DFT results

Compound; Symmetry; Method; Result
Mg3Pt; P63cm; r2SCAN meta-GGA; "ħω_p (intraband, unscreened) 4.83 eV; lowest-energy plasmon 13.43 eV; localised surface plasmon Q factor (−ε1/ε2) for 633 nm light 0.57; solar-weighted absorptance of an optically thick sample 28 %; daylight transmission at 10 nm thickness 29 %; energy width ΔE of the hyperbolic window 0.00 eV"
Y3Ru2Ir; P4/mmm; r2SCAN meta-GGA; "ħω_p (intraband, unscreened) 6.09 eV; smallest eigenvalue of the unscreened plasma frequency tensor 5.95 eV; lowest-energy plasmon 11.59 eV; localised surface plasmon Q factor (−ε1/ε2) for 633 nm light 0.27; solar-weighted absorptance of an optically thick sample 39 %; daylight transmission at 10 nm thickness 40 %"
InZrTe₂; P3̄m1; r2SCAN+rVV10; "ħω_p (intraband, unscreened) 3.65 eV; smallest eigenvalue of the unscreened plasma frequency tensor 2.82 eV; lowest-energy plasmon 15.37 eV; solar-weighted absorptance of an optically thick sample 57 %; daylight transmission at 10 nm thickness 49 %; energy width ΔE of the hyperbolic window 0.00 eV"
Y₃Sc₂Ag₃; Immm; r2SCAN meta-GGA; "ħω_p (intraband, unscreened) 3.22 eV; smallest eigenvalue of the unscreened plasma frequency tensor 2.59 eV; lowest-energy plasmon 11.64 eV; localised surface plasmon Q factor (−ε1/ε2) for 633 nm light 0.39; solar-weighted absorptance of an optically thick sample 41 %; daylight transmission at 10 nm thickness 40 %"
Sc₃C₂; R3̄m; r2SCAN+rVV10; "ħω_p (intraband, unscreened) 2.04 eV; smallest eigenvalue of the unscreened plasma frequency tensor 0.34 eV; lowest-energy plasmon 6.55 eV; interband transition threshold 0.53 eV; solar-weighted absorptance of an optically thick sample 61 %; daylight transmission at 10 nm thickness 34 %"
HfTiRhIr; F4̄3m; r2SCAN meta-GGA; "ħω_p (intraband, unscreened) 5.72 eV; lowest-energy plasmon 13.14 eV; solar-weighted absorptance of an optically thick sample 42 %; daylight transmission at 10 nm thickness 43 %; mean imaginary part of the interband dielectric function from 800 to 2500 nm 30"
HfNi₅Sb; P4/mmm; r2SCAN meta-GGA; "ħω_p (intraband, unscreened) 2.35 eV; smallest eigenvalue of the unscreened plasma frequency tensor 2.11 eV; lowest-energy plasmon 16.09 eV; localised surface plasmon Q factor (−ε1/ε2) for 633 nm light 0.22; solar-weighted absorptance of an optically thick sample 38 %; daylight transmission at 10 nm thickness 15 %"
SrGaGe; Imm2; r2SCAN meta-GGA; "ħω_p (intraband, unscreened) 3.75 eV; smallest eigenvalue of the unscreened plasma frequency tensor 2.61 eV; lowest-energy plasmon 12.67 eV; solar-weighted absorptance of an optically thick sample 54 %; daylight transmission at 10 nm thickness 33 %; energy width ΔE of the hyperbolic window 0.00 eV"
Ag₂CuTeS₄; I4̄; r2SCAN meta-GGA; "ħω_p (intraband, unscreened) 1.79 eV; smallest eigenvalue of the unscreened plasma frequency tensor 1.48 eV; lowest-energy plasmon 15.05 eV; solar-weighted absorptance of an optically thick sample 66 %; daylight transmission at 10 nm thickness 37 %; energy width ΔE of the hyperbolic window 0.00 eV"
Mg₂Rh₆C; Fm3̄m; r2SCAN meta-GGA; "ħω_p (intraband, unscreened) 4.73 eV; lowest-energy plasmon 16.90 eV; localised surface plasmon Q factor (−ε1/ε2) for 633 nm light 0.90; solar-weighted absorptance of an optically thick sample 30 %; daylight transmission at 10 nm thickness 30 %; mean imaginary part of the interband dielectric function from 800 to 2500 nm 64"
ScZr₂Ru₃; P3̄m1; r2SCAN meta-GGA; "ħω_p (intraband, unscreened) 5.19 eV; smallest eigenvalue of the unscreened plasma frequency tensor 5.12 eV; lowest-energy plasmon 11.61 eV; solar-weighted absorptance of an optically thick sample 46 %; daylight transmission at 10 nm thickness 24 %; energy width ΔE of the hyperbolic window 0.00 eV"
SrMg₆In₄; P6̄m2; r2SCAN meta-GGA; "ħω_p (intraband, unscreened) 4.04 eV; smallest eigenvalue of the unscreened plasma frequency tensor 3.86 eV; lowest-energy plasmon 11.24 eV; localised surface plasmon Q factor (−ε1/ε2) for 633 nm light 0.34; solar-weighted absorptance of an optically thick sample 30 %; daylight transmission at 10 nm thickness 14 %"
Cu5Au6Zn; P2/m; r2SCAN meta-GGA; "ħω_p (intraband, unscreened) 8.55 eV; smallest eigenvalue of the unscreened plasma frequency tensor 8.20 eV; localised surface plasmon Q factor (−ε1/ε2) for 633 nm light 2.0; solar-weighted absorptance of an optically thick sample 20 %; daylight transmission at 10 nm thickness 46 %; energy width ΔE of the hyperbolic window 0.00 eV"
CaSc₃Se₄; Cmmm; r2SCAN meta-GGA; "ħω_p (intraband, unscreened) 4.39 eV; smallest eigenvalue of the unscreened plasma frequency tensor 4.21 eV; lowest-energy plasmon 2.11 eV; extent of the optically clear region above the plasmon energy 0.00 eV; localised surface plasmon Q factor (−ε1/ε2) for 633 nm light 0.63; solar-weighted absorptance of an optically thick sample 48 %"
Sc₂RuSnC; P4/mmm; r2SCAN meta-GGA; "ħω_p (intraband, unscreened) 5.03 eV; smallest eigenvalue of the unscreened plasma frequency tensor 4.73 eV; lowest-energy plasmon 7.90 eV; solar-weighted absorptance of an optically thick sample 45 %; daylight transmission at 10 nm thickness 32 %; energy width ΔE of the hyperbolic window 0.00 eV"
Sr2MgCu; Amm2; r2SCAN meta-GGA; "ħω_p (intraband, unscreened) 3.89 eV; smallest eigenvalue of the unscreened plasma frequency tensor 3.14 eV; lowest-energy plasmon 8.87 eV; localised surface plasmon Q factor (−ε1/ε2) for 633 nm light 1.5; solar-weighted absorptance of an optically thick sample 27 %; daylight transmission at 10 nm thickness 53 %"
PdAu₃In; Cmcm; r2SCAN meta-GGA; "ħω_p (intraband, unscreened) 6.77 eV; smallest eigenvalue of the unscreened plasma frequency tensor 5.60 eV; localised surface plasmon Q factor (−ε1/ε2) for 633 nm light 1.1; solar-weighted absorptance of an optically thick sample 29 %; daylight transmission at 10 nm thickness 38 %; energy width ΔE of the hyperbolic window 0.00 eV"
LaCuBi₂; P4/nmm; r2SCAN+rVV10; "ħω_p (intraband, unscreened) 4.90 eV; smallest eigenvalue of the unscreened plasma frequency tensor 2.19 eV; lowest-energy plasmon 12.74 eV; solar-weighted absorptance of an optically thick sample 45 %; daylight transmission at 10 nm thickness 23 %; energy width ΔE of the hyperbolic window 0.00 eV"
ordered Mg₃In₀.₂₅Ga₀.₇₅; P4/mmm; r2SCAN meta-GGA; "ħω_p (intraband, unscreened) 7.45 eV; smallest eigenvalue of the unscreened plasma frequency tensor 7.32 eV; lowest-energy plasmon 11.99 eV; localised surface plasmon Q factor (−ε1/ε2) for 633 nm light 1.6; solar-weighted absorptance of an optically thick sample 18 %; daylight transmission at 10 nm thickness 18 %"
Y₂Pt₈Sb; Amm2; r2SCAN meta-GGA; "ħω_p (intraband, unscreened) 3.10 eV; smallest eigenvalue of the unscreened plasma frequency tensor 2.43 eV; lowest-energy plasmon 11.82 eV; localised surface plasmon Q factor (−ε1/ε2) for 633 nm light 0.24; solar-weighted absorptance of an optically thick sample 38 %; daylight transmission at 10 nm thickness 23 %"
CaIrAl2; Pnma; r2SCAN meta-GGA; "ħω_p (intraband, unscreened) 1.70 eV; smallest eigenvalue of the unscreened plasma frequency tensor 1.29 eV; lowest-energy plasmon 15.29 eV; solar-weighted absorptance of an optically thick sample 50 %; daylight transmission at 10 nm thickness 29 %; energy width ΔE of the hyperbolic window 0.00 eV"
TiRhIrAl; F4̄3m; r2SCAN meta-GGA; "ħω_p (intraband, unscreened) 3.21 eV; lowest-energy plasmon 19.61 eV; solar-weighted absorptance of an optically thick sample 51 %; daylight transmission at 10 nm thickness 23 %; mean imaginary part of the interband dielectric function from 800 to 2500 nm 21"
Au6Zn12Ga; R-3; r2SCAN meta-GGA; "ħω_p (intraband, unscreened) 5.09 eV; smallest eigenvalue of the unscreened plasma frequency tensor 4.65 eV; lowest-energy plasmon 10.37 eV; localised surface plasmon Q factor (−ε1/ε2) for 633 nm light 0.42; solar-weighted absorptance of an optically thick sample 27 %; daylight transmission at 10 nm thickness 12 %"
La₅YAl₆; Immm; r2SCAN meta-GGA; "ħω_p (intraband, unscreened) 2.87 eV; smallest eigenvalue of the unscreened plasma frequency tensor 2.67 eV; lowest-energy plasmon 12.21 eV; localised surface plasmon Q factor (−ε1/ε2) for 633 nm light 0.21; solar-weighted absorptance of an optically thick sample 38 %; daylight transmission at 10 nm thickness 18 %"
SrPtGe; I4₁md; r2SCAN meta-GGA; "ħω_p (intraband, unscreened) 2.37 eV; lowest-energy plasmon 12.93 eV; localised surface plasmon Q factor (−ε1/ε2) for 633 nm light 0.39; solar-weighted absorptance of an optically thick sample 47 %; daylight transmission at 10 nm thickness 42 %; energy width ΔE of the hyperbolic window 0.00 eV"
Ca6As2ON; P4/mmm; r2SCAN meta-GGA; "ħω_p (intraband, unscreened) 2.71 eV; smallest eigenvalue of the unscreened plasma frequency tensor 2.43 eV; lowest-energy plasmon 9.34 eV; solar-weighted absorptance of an optically thick sample 71 %; daylight transmission at 10 nm thickness 88 %; energy width ΔE of the hyperbolic window 0.00 eV"
Ca₄PtAg; P4/mmm; r2SCAN meta-GGA; "ħω_p (intraband, unscreened) 3.51 eV; smallest eigenvalue of the unscreened plasma frequency tensor 3.46 eV; lowest-energy plasmon 3.22 eV; extent of the optically clear region above the plasmon energy 0.00 eV; localised surface plasmon Q factor (−ε1/ε2) for 633 nm light 1.0; solar-weighted absorptance of an optically thick sample 35 %"
La₂Pd₄Ge₃As; P4mm; r2SCAN meta-GGA; "ħω_p (intraband, unscreened) 4.70 eV; smallest eigenvalue of the unscreened plasma frequency tensor 4.15 eV; lowest-energy plasmon 14.17 eV; solar-weighted absorptance of an optically thick sample 46 %; daylight transmission at 10 nm thickness 37 %; energy width ΔE of the hyperbolic window 0.00 eV"
Sr2RhCu3Ge4; P-4m2; r2SCAN meta-GGA; "ħω_p (intraband, unscreened) 5.01 eV; smallest eigenvalue of the unscreened plasma frequency tensor 2.14 eV; lowest-energy plasmon 13.86 eV; localised surface plasmon Q factor (−ε1/ε2) for 633 nm light 0.83; solar-weighted absorptance of an optically thick sample 35 %; daylight transmission at 10 nm thickness 42 %"
Hf2Se3; C2/m; r2SCAN meta-GGA; "ħω_p (intraband, unscreened) 4.04 eV; smallest eigenvalue of the unscreened plasma frequency tensor 3.18 eV; lowest-energy plasmon 19.95 eV; localised surface plasmon Q factor (−ε1/ε2) for 633 nm light 0.13; solar-weighted absorptance of an optically thick sample 54 %; daylight transmission at 10 nm thickness 63 %"
BaIr₂GeP; I4mm; r2SCAN meta-GGA; "ħω_p (intraband, unscreened) 3.63 eV; smallest eigenvalue of the unscreened plasma frequency tensor 2.79 eV; lowest-energy plasmon 0.89 eV; extent of the optically clear region above the plasmon energy 0.00 eV; solar-weighted absorptance of an optically thick sample 56 %; daylight transmission at 10 nm thickness 31 %"
MoCo2Zn; Fm-3m; r2SCAN meta-GGA; "ħω_p (intraband, unscreened) 2.72 eV; lowest-energy plasmon 16.44 eV; solar-weighted absorptance of an optically thick sample 38 %; daylight transmission at 10 nm thickness 7 %; mean imaginary part of the interband dielectric function from 800 to 2500 nm 25"